Calculated properties

interstitial H near the HfO2/Ge(001) interface, 0.1 Å into the Ge from interface 2, the lower (001) face of Ge against HfO2, bonded to 1 O at charge +1, bonded to 1 O at charge -1, Fermi level at the VBM of Ge, against H2 molecules
functional: HSE
remark: one site in one model; includes a wider rearrangement of the stack; its depth differs with its charge; not checked against measurements
E^f (q = +1): -2.17 eV

hydroxylated rutile SnO2(110), 4.7 OH_t and 4.7 OH_b per nm², surface O atom (bonded to H and Sn, and to Ga of the adsorbate; level with the adsorbate-free surface's top heavy atom; one of 2 alike) beside the adsorbed product of the step O-H* + O-GaMe2* → (O)2GaMe* + CH4 (earlier: GaMe3 binds at O-H and loses Me as CH4), surface coverage 0.78 nm⁻²
functional: PBEsol ΔSCF on r2SCAN+rVV10 geometries
remark: its lab check passed, but had no case like this; the product may have lower forms
EB(O 1s) (adsorbate-free surface E_vac = 0, calibrated to one experimental line): 537.27 eV
EB(O 1s) − EB(substrate O 1s): 1.33 eV

clean Ru(0001) surface, band of the symmetric W-F stretch of F bonded to Ru and W (one mode per cell) at the reacting site before the step WF5* → WF4* + F* (earlier: WF6 dissociates at its bond to F), 1.0 nm² surface cell
functional: rev-vdW-DF2
remark: such values missed their lab check in r2SCAN+rVV10
harmonic frequency: 511 1/cm

β-Ga2O3 (C2/m), H–Ti complex (H(i)–Ti(Ga)), S = 1/2 center of charge +1 and roughly C1 symmetry, on the Ga site coordinated by 6 O at 2.00 Å on average
functional: r2SCAN on HSE06 geometries
spin population summed over all Ga atoms: 0.03 electrons
spin population summed over all H atoms: 0.00 electrons
spin population summed over all O atoms: 0.07 electrons
spin population summed over all Ti atoms: 0.90 electrons

GaAs (F-43m), uniaxial tension along [100] superimposed on a constant hydrostatic pressure of 8 GPa, other stress components relaxed, stress and strain relative to the hydrostatic state
functional: r²SCAN
remark: past the first instability in r2SCAN
true stress σ at a tensile strain of 25%: 24.8 GPa

GaN, Zn–B complex (ZnGa–BGa), charge -1, atom: B with 4 N at 1.59 to 1.70 Å, part of the defect
functional: PBEsol ΔSCF on r2SCAN geometries
remark: such values missed their lab check, which had only other elements
B 1s binding energy minus that of boron substituting for gallium in charge state 0: -0.51 eV

wurtzite-type GaN with lithium substituted on 8.33% and zirconium on 16.7% of the cation sites, fully relaxed, one Ga36Zr8Li4N48 SQS, uniform switching through the layered hexagonal (P6_3/mmc) structure
functional: r2SCAN+rVV10
average relative displacement of anions and cations on polarization reversal: 1.205 Å
path-averaged dynamical charge of the anion: -3.01 e

short-circuited Mo(110)/Pca2_1-Hf0.5Zr0.5O2(001)/Mo(110) heterostructure, 8 cation planes thick, ordered alloy, bcc Mo strained to fit the film, single domain, polarization counted from cubic fluorite, with Ge in place of all the outermost cations at its top interface, polarized toward the top interface
functional: PBEsol on r2SCAN+rVV10 geometries
remark: not checked against measurements; an interface reacted
Φn(top interface) − Φn(stoichiometric top interface): -0.37 eV

bare TiN(100), surface Ti atom (bonded to 5 N, and to S of the adsorbate; 0.4 Å above the adsorbate-free surface's top heavy atom) beside adsorbed atomic S, coverage 0.86 per nm²
functional: r2SCAN on r2SCAN+rVV10 geometries
remark: a bond of the surface opens
Ti Bader charge (ground state): 1.85 e
Bader charge of Ti with the core hole (hole charge included): 1.52 e

the aqueous cleavage of the Ge-O bond of Ge(OH)-OGeOH (a cluster model of GeO) by acid hydrolysis with H3O⁺, 3 further explicit waters, etchant at 1 mol/L, an alternative to the lowest path found, associative path
functional: LC-ωPBE-D3(BJ)/SMD//B3LYP-D4
remark: this method missed its lab check
Gibbs energy of activation at 25 °C taken as the largest increase from the reactants or any preceding minimum: 32.4 kJ mol⁻¹

bare bixbyite In2O3(111), recoil ejection of In from the surface, kick 25° from the outward normal at a random open azimuth to the In atom, which has 5 In-O bonds to the surface and lies 0.87 Å below the highest atom, 1.78 nm² cell at 0 K, one trajectory after a recoil of 17.47 eV
functional: r2SCAN molecular dynamics
In rise (t = 88.96 fs): 3.51 Å
In rise (t = 108.15 fs): 4.06 Å
In rise (t = 125.82 fs): 4.51 Å
In rise (t = 146.82 fs): 5.01 Å
In rise (t = 170.82 fs): 5.53 Å

pseudomorphic Al0.25Ga0.75N/GaN(0001), N atom (bonded to 4 Ga at 1.93 to 1.97 Å; 3.2 Å from the defect's centre; 3.6 Å into the GaN from the interface at the N face (000-1) of GaN) at an N vacancy (charge +1; 3.6 Å into the GaN from the interface at the N face (000-1) of GaN) in a stack
functional: PBEsol ΔSCF on HSE06 geometries
remark: atoms' shifts narrowly missed their lab check; one small model of the interface; the alloy is an ordered stand-in
N 1s binding energy shift with respect to the same atom without the defect: 0.36 eV
N 1s initial-state shift referenced to the same atom without the defect: 0.45 eV
final-state term of ΔEB(N 1s) relative to the same atom in the defect-free model: -0.09 eV